Calculations on an In atom (neighbours O at 2.09, 2.09, 2.10 and 2.24 Å; nearest metal Ga at 3.09 Å; 1.73 Å from the defect) at an O vacancy (charge +1; the missing O was bonded to 1 In and 2 Ga; nearest metals In at 1.7 Å, Ga at 1.8 Å, Ga at 2.3 Å, Ga at 3.2 Å and Ga at 3.6 Å) in a-InGaZnO4 at a low density of 4.75 g/cm³ with r2SCAN (remark: a learned potential made the glass; this form is never the stable one in HSE06) yield a s-channel spin population in the atom's projector augmented-wave sphere of 0.055 electrons, a spin-up minus spin-down p occupancy of the atom's PAW sphere of 0.042 electrons and a d-orbital spin population in the atom's PAW sphere of 0.010 electrons.